When Li2AlBSe4 (C2) is calculated with hybrid DFT (HSE06), the computed band gap is 3.50 eV.

When zirconium tin oxide (ZrSnO4) (C2/c) is calculated with hybrid DFT (HSE06), the computed band gap is 5.18 eV.

When Ge substituting for Ga (site 1 of 3) in MnGa (R-3m) (1 in 13) is calculated with r2SCAN+rVV10, the density of states within about 0.4 eV of the Fermi level is 0.528 states/eV per atom, the spin polarisation near the Fermi level is -27.22 %, the net spin moment of the cell is 35.69 μB and the largest spin moment on one atom is 3.238 μB.

When the (11-20) surface of NbCuSe2 (P63mc) (7.0 Å film) is calculated with BEEF-vdW, the work function is 4.78 eV.